Calculated properties

Formula, Case, Theory, Remark, Quadrupole coupling C_Q of ¹⁷O [MHz]
non-crystalline In-Zn oxide of metal composition In:Zn = 1:1, "O atom (bonded to 2 In and 2 Zn at 1.89 to 2.15 Å), defect-free, quenched sample 4", LAK on r²SCAN geometries, such values missed their lab check; a learned potential made the glass, 1.41
amorphous In-Ga-Zn oxide (In:Ga:Zn = 3:2:1), "O atom (bonded to 2 In and 1 Ga at 1.90 to 2.13 Å), defect-free, quenched sample 1", LAK on r²SCAN geometries, such values missed their lab check; a learned potential made the glass, 4.34